Simulation summary

Crystal & Space group & Functional & Remark & Mixing energy relative to LiCl and NaCl in the P63/mmc structure [meV atom⁻¹] \\
\hline
NaLiCl2 & Amm2 & PBEsol & doubtful: the cell and its end members may not have kept one structure & 44.61 \\